[r2SCAN meta-GGA] amorphous phase of In-Ga-Zn-O with 1:2:1 cation stoichiometry, O atom (bonded to 2 Ga and 1 Zn; 3.75 Å from the defect) at interstitial H (charge +1; as a hydroxyl; nearest metals Ga at 2.4 Å, Ga at 2.4 Å, Ga at 2.7 Å, Ga at 2.8 Å and Ga at 3.2 Å) (remark: such values missed their lab check; a learned potential made the glass; includes a lasting rearrangement of the glass): quadrupole coupling C_Q of ¹⁷O = 2.86 MHz, field-gradient asymmetry η = 0.25
[HSE06 on r2SCAN geometries] amorphous Ga-Zn oxide (Ga:Zn = 1:2), O atom (bonded to 3 Ga; 2.31 Å from the defect) at interstitial H (charge -1; as a hydroxyl; nearest metals Ga at 2.3 Å, Zn at 2.4 Å, Ga at 2.7 Å, Ga at 2.8 Å and Zn at 2.9 Å) (remark: such values missed their lab check; a learned potential made the glass; metals trap two of the electrons, and in HSE06 such forms are almost never as stable as charge +1): quadrupole coupling C_Q of ¹⁷O = 5.53 MHz
[LAK on r2SCAN geometries] amorphous phase of In-Ga-Zn-O with 3:1:2 cation stoichiometry, O atom (of a hydroxyl; neighbours Ga at 1.92 Å (which has 5 O), Zn at 1.94 Å (5 O); H at 0.988 Å; 0.99 Å from the defect) at an O vacancy holding two H (charge +2; as one H on metal and a hydroxyl; the missing O was bonded to 2 In and 1 Ga; nearest metals In at 2.1 Å, In at 2.4 Å, Ga at 2.4 Å, Ga at 3.2 Å and Zn at 3.5 Å) (remark: such values missed their lab check; a learned potential made the glass): quadrupole coupling C_Q of ¹⁷O = -5.11 MHz, field-gradient asymmetry η = 0.32
[LAK on r2SCAN geometries] amorphous phase of In-Ga-Zn-O with 3:1:1 cation stoichiometry, O atom (bonded to 2 In and 1 Zn; 2.84 Å from the defect) at an O vacancy (charge +2; the missing O was bonded to 2 In and 2 Zn; nearest metals In at 2.0 Å, Zn at 2.3 Å, Zn at 2.3 Å, In at 3.0 Å and Zn at 3.4 Å) (remark: such values missed their lab check; a learned potential made the glass; includes a lasting rearrangement of the glass): quadrupole coupling C_Q of ¹⁷O = 3.85 MHz